DFT results

rev-vdW-DF2 run on reaction AlH(CH3)2* → Al(CH3)2* + H* on Al-terminated θ-CuAl2(001) precovered with 2.2 dmap per nm², 1.83 nm² cell, dmap: 1-dimethylamino-2-propoxide (remark: this method missed its lab check on clean surfaces' barriers; the layer rearranges into a higher form than its reference, and a lower one may exist; the surface itself rearranges) finished: energy barrier for the surface reaction from the adsorbed initial state = 0.53 eV